Simulation summary

With r2SCAN ΔSCF on r2SCAN+rVV10 geometries, we obtain for a Ga atom (bonded to 2 C, and to O of the surface) of intact adsorbed GaEt3 on clean a-InGaZnO₄ slab (surface coverage 0.86 nm⁻²) (remark: its lab check passed, but had no case like this; one small patch, and a learned potential made the glass; partly dissociated, with a bond stretched by over 18%; at best metastable, as a reacted form is lower) a core-level Ga 2p3/2 binding-energy shift (relative to the substrate's own line) of -0.03 eV, an initial-state part of the Ga 2p3/2 shift (relative to the substrate's own line) of 0.20 eV and a final-state (screening) part of the Ga 2p3/2 shift (relative to the substrate's own line) of -0.23 eV.
With r2SCAN ΔSCF on r2SCAN+rVV10 geometries, we obtain for a surface Ga atom (bonded to 2 F and 3 O; 1.6 Å below the surface's top heavy atom; one of 4 alike) of fluorinated β-Ga2O3(010), with 2.9 terminal F and 8.7 bridging F per nm² (remark: its lab check passed, but had no case like this; the surface is metastable, as it has a lower form) a core-level Ga 2p3/2 binding-energy shift (relative to the substrate's own line) of 0.07 eV, an initial-state part of the Ga 2p3/2 shift (relative to the substrate's own line) of -0.40 eV and a final-state (screening) part of the Ga 2p3/2 shift (relative to the substrate's own line) of 0.47 eV.